Calculated properties

compound; space group; case; theory; remark; result
cubic Y2O3; Ia-3; Bi on Y's site, charge -1, spin 1/2, on the Y site with 6 O at a mean 2.28 Å, about C3 symmetry, nucleus: O with 3 Y at 2.19 to 2.28 Å, 2.61 Å from the atom with the most spin, mean of 3 alike; PBEsol on HSE06 geometries; this charge is never the stable one; "¹⁷O isotropic hyperfine coupling constant -28.4 MHz; A_dip(¹⁷O) (A∥ = A_iso + 2A_dip) -5.08 MHz; quadrupolar coupling constant χ of oxygen-17 -1.90 MHz; Voronoi spin population of the atom 0.049 electrons"
thermal ALD cycle CoCl2 → purge → SiH2I2 → purge for CoSi2 on the Co/Si-terminated (110) surface of CoSi2; -; doses: 10 Pa for 2 s then 100 Pa for 10 s, with 5 s purges; a mean-field microkinetic model on rev-vdW-DF2 (worse than guessing on published processes); "this model missed its lab check; growth may be false or begin too cold, as the functionals may put it too far downhill; growth from the precursor alone may be false; some by-products' volatility is assumed; no growth of CoSi2, with solid CoCl2 favoured; growth may be false, as a reactant would probably just condense"; "net Co loading per cycle at T = 100 °C 0.00 atoms/nm²; net Si loading per cycle at T = 100 °C 0.00 atoms/nm²"
dimolybdenum carbide; Pbcn; Fe interstitial defect; RPBE on r²SCAN geometries; not checked against measurements; dissolution energy of Fe, referenced to bulk Fe 3.74 eV
O2* dissociation to 2 O* on the Rh(211) surface covered with 1.7 EtCp per nm²; -; 1.78 nm² cell; optB88-vdW//rev-vdW-DF2; the same calculation in rev-vdW-DF2 missed its lab check on clean surfaces' barriers; E_a,rev (from separately adsorbed products) 2.82 eV
hydroxylated α-Al2O3(0001) slab carrying 15.3 bridging OH groups per square nanometer of surface; -; "C atom (in C2H7NSi; bonded to 3 H and N; one of 2 alike) of the adsorbed product of the step O-H* + O-SiH(NMe2)2* → (O)2SiH(NMe2)* + HNMe2 (earlier: SiH(NMe2)3 binds at O-H and loses NMe2 as HNMe2), coverage 0.73 per nm²"; r²SCAN ΔSCF on r²SCAN+rVV10 geometries; "its lab check passed, but had no case like this; the product may have lower forms"; C 1s core ionization energy (relative to the vacuum level of the surface with no adsorbate, calibrated using one experimental peak) 289.76 eV
Si-rich a-SiN:H with 13 at.% H (Si52N56H16 model); -; reaction Si-Si + HCl → Si-Cl + H-Si of one molecule with one Si-Si bond, lowest found in a search over such bonds; rev-vdW-DF2 on r²SCAN+rVV10 geometries; "barely checked against measurements; the glass is a bond-switching model; probably about 0.2 eV too low, to judge by coupled cluster on molecules; the molecule may have easier ways to react; the attacked bond doesn't fully break; a higher saddle may lie on the way"; saddle-point energy (isolated molecule + pristine glass taken as zero) 0.81 eV
A-type lanthana; -; substitutional N impurity at the O site paired with a substitutional Zr impurity at the La site, charge +3, at a 4-fold site of O, C1 symmetry, local vibrational mode: the only one found about its light atoms, mainly a stretch of O-N; r²SCAN; its lab check passed, but had no case like this; "harmonic ¹⁴N → ¹⁵N isotope shift for the defect N atom -19.5 cm-1; ¹⁶O → ¹⁸O isotope shift of the harmonic frequency for an O atom 1.37 Å from the defect N atom -27.5 cm-1"
HfSiO4; I41/amd; Pt on Si's site; G₀W₀@r²SCAN + r²SCAN relaxation energies; "spin-orbit coupling matters here, and is left out; less sure for a partly filled d or f shell; an unsure finite-size correction; the host's gap may be too narrow; not converged with the cell's size; not checked against measurements"; charge-state transition level (4−/2−) referenced to the VBM 5.48 eV
amorphous In-Ga-Zn oxide (In:Ga:Zn = 3:2:1); -; "O atom (bonded to 2 In and 2 Ga; 2.76 Å from the defect) at an O vacancy holding two H (charge 0; as two H on metals; the missing O was bonded to 2 In and 2 Ga; nearest metals Ga at 1.6 Å, Ga at 1.9 Å, In at 2.9 Å, In at 3.4 Å and In at 3.5 Å)"; LAK on r²SCAN geometries; "such values missed their lab check; a learned potential made the glass; includes a lasting rearrangement of the glass; the sign means little, as η is near 1"; ¹⁷O C_Q 2.79 MHz
AgScP2Se6 monolayer isostructural with monolayer CuInP2S6; -; relaxed from a polar start, dipole pointing up; r²SCAN+rVV10; "this method missed its lab check; it has no polar well"; height of the mobile cation above the mid-plane of the layer 0.004 angstrom
SiO2(101) (α-cristobalite, 4.9 single silanols/nm²); -; "band of the skeletal bend at SiH bonded to two N and O (mixed with the skeletal bend at N bonded to two C, Hf and Si; one mode per cell) at the reacting site after the step Hf-O-H* + SiH(NMe2)3 → Hf-O-SiH(NMe2)2* + HNMe2 (earlier: HfCl4 binds at O-H and loses Cl as HCl, then H2O replaces the grafted group's Cl with OH, releasing HCl (three times)), 1.6 nm² cell"; rev-vdW-DF2; "not checked against measurements; the product may have lower forms"; out-of-plane IR intensity per cell 14 km/mol
thermal ALD of nickel on Ni(111) from (η3-allyl)(η5-cyclopentadienyl)nickel, then O2; -; doses: 10 Pa for 2 s then 100 Pa for 10 s, with 5 s purges; a mean-field microkinetic model on RPBE//rev-vdW-DF2 (worse than guessing on published processes); "this model missed its lab check; the growth of metal is probably false, as such processes give oxides; the model has no sink for the precursor's carbon, so any that stays limits growth; saturation is unsure, as dense layers rebuild the surface; no growth of Ni; that may be false, as this functional puts deposition too far uphill"; "net Ni loading per cycle at T = 300 °C 0.00 atoms/nm²; net Ni loading per cycle at T = 400 °C 0.00 atoms/nm²"
TiSi2; Cmcm; free-standing 4.28 nm thick (010) film, 31 atomic layers, both faces Si-terminated and cut 1.99 Å above the next Ti layer, 300 K, current along [100], by projection on atomic spheres; r²SCAN; -; G_surf/G_total (ballistic, surface states having over 75% of their weight within 5 Å of the surface) 28 %
gas-phase dissociation ScH(iPr)2 → ScH(iPr) + iPr; -; -; B2GP-PLYP-D3(BJ)//ωB97X-D3(BJ); not checked against measurements; energy required to break the bond at T = 0 K 2.70 eV
ZnTe; F-43m; P on Zn's site, charge +1, no free-carrier scattering, 1e20 defects/cm³; HSE06 (partly with r²SCAN force constants) + T-matrix and Boltzmann transport; "the same calculation in r2SCAN missed its lab check on dopants that give free carriers; the defect's scattering is probably a little low; from a small supercell, whose images affect the defect strongly"; "lattice thermal conductivity (LTC) at T = 200 K 8.20 W/m-K; lattice thermal conductivity (LTC) at T = 400 K 4.98 W/m-K; lattice thermal conductivity (LTC) at T = 600 K 3.53 W/m-K"
additional ruthenium atom in the amorphous La2Hf2O7 matrix; -; charge -1, Fermi level at mid-gap, mean over cells' lowest sites; DD-PBE0 on r²SCAN geometries; "not checked against measurements; a learned potential made the glass"; E_sol vs. isolated Ru atom -1.15 eV
(0001) surface of AlN, hydrogen-terminated away from the reaction site; -; "reaction OH* + H* → O* + H2(g) (elimination from an adsorbed fragment; the group's H leaves with the other site's H, and its O atom bonds to that site) at two neighbouring top atoms (Al-OH and Al-H), H on three top atoms in four, 1.00 nm² cell"; rev-vdW-DF2//r²SCAN+rVV10; "not checked against measurements; the surface rearranged as it relaxed"; "E_a (relative to the path's starting point) 0.70 eV; backward barrier from the adsorbed products 0.39 eV"
F migration at Ru(10-11) (toward the bulk); -; 1.5 F atoms/nm², from its most stable site up to 2.15 Å deep to that 2.15 to 4.3 Å deep; rev-vdW-DF2; "not checked against measurements; the saddle leads to a state with a displaced host atom; not the effective barrier, as the route passes a lower minimum that would trap the atom"; energy of the saddle point relative to the starting site, without zero-point energy 0.24 eV
amorphous InGaZnO_x (In/Ga/Zn molar ratio 1/1/2); -; O atom (neighbours Zn at 1.95 Å (which has 4 O), Ga at 1.98 Å (5 O), Zn at 2.08 Å (4 O), In at 2.48 Å (6 O)), defect-free, quenched sample 6, 1 eV broadening, energy scale calibrated to ZnO's measured peak; r²SCAN with half a core hole; "not checked against measurements; a learned potential made the glass"; "O K-edge XANES peak height (absolute cross section, peak 1 of 2) 1.25 Mb; absolute height of the 2nd of 2 peaks in the oxygen K-edge absorption spectrum 0.47 Mb"
amorphous indium-zinc oxide (1:2 In:Zn); -; "Zn atom (bonded to 4 O; 3.85 Å from the defect) at interstitial H (charge -1; as a hydroxyl; nearest metals In at 2.5 Å, In at 2.6 Å, In at 2.8 Å, In at 2.9 Å and In at 3.3 Å)"; HSE06 on r²SCAN geometries; "such values missed their lab check; a learned potential made the glass; metals trap two of the electrons, and in HSE06 such forms are almost never as stable as charge +1; includes a lasting rearrangement of the glass"; ⁶⁷Zn quadrupole coupling C_Q (eQV_zz/h) 23.6 MHz
regular Si-O bonding site near the all-amorphous interface of Y2O3 on SiO2; -; 0.7 Å into the amorphous SiO2 from interface 1, total charge 0, reaction: Si-O + H2 → Si-H + H-O; r²SCAN; "one path at one site in one model; may include a change elsewhere in the stack; not checked against measurements"; "energy of the reaction-path starting point relative to the neutral site and H2 at infinite separation 0.38 eV; relative energy of the transition state (zero: separated neutral site and H2 gas molecule) 1.70 eV; relative energy of the final state (zero: separated neutral site and H2 gas molecule) 0.31 eV"
a-La2Si2O7; -; reaction Si-O + H2S → Si-SH + H-O of one molecule with one Si-O bond, at one 1.61 Å bond picked for a low transition state, with the attacked Si bonded to 4 O, and the leaving O to 1 Si and 2 La at angles of 99° and 109° to the bond; r²SCAN+rVV10; "this method missed its lab check on reaction energies; a learned potential made the glass; other bonds change too; the search is unsure in glasses with a metal; the attacked bond doesn't fully break"; Δ_rE relative to the infinitely separated molecule and glass, negative if exoergic 0.75 eV
initially bare Al(110), then modified (added O: 8.9 per nm²); -; recoil ejection of Al from the surface, kick along the outward normal to the Al atom, which has 2 Al-Al and 4 Al-O bonds to the surface and lies 0.49 Å below the highest atom, 0.90 nm² cell at 0 K, one trajectory after a recoil of 15.51 eV; r²SCAN molecular dynamics; -; "spin moment inside the atomic spheres of the aluminum at 5.2 fs 0.00 μ_B; spin moment inside the atomic spheres of the aluminum at 10.76 fs 0.18 μ_B; spin moment inside the atomic spheres of the aluminum at 15.73 fs 0.22 μ_B; spin moment inside the atomic spheres of the aluminum at 22.37 fs 0.00 μ_B; spin moment inside the atomic spheres of the aluminum at 29.88 fs 0.00 μ_B; spin moment inside the atomic spheres of the aluminum at 36.9 fs 0.00 μ_B"
amorphous gallium-zinc oxide (1:2 Ga:Zn); -; "Zn atom (neighbours O at 1.97, 2.02, 2.03 and 2.10 Å; nearest metal Ga at 2.86 Å; 3.79 Å from the defect) at an O vacancy (charge +2; the missing O was bonded to 1 Ga and 3 Zn; nearest metals Ga at 2.1 Å, Zn at 2.4 Å, Zn at 2.4 Å, Zn at 2.6 Å and Zn at 3.3 Å)"; LAK ΔSCF on r²SCAN geometries; "not checked against measurements; a learned potential made the glass; includes a lasting rearrangement of the glass; without the cell's charged background, about 0.2 eV higher per unit of positive charge"; Zn 2p XPS binding energy shift vs. the mean over Zn atoms in the defect-free film 0.37 eV